Computed values

formula  symmetry  case  method  result
K2GeAs2  Ibam  -  G₀W₀@r2SCAN  calculated G₀W₀ quasiparticle band gap 1.97 eV
Ta2Ni7  C2/m  (130) surface, no spin  r2SCAN  work function φ 4.5 eV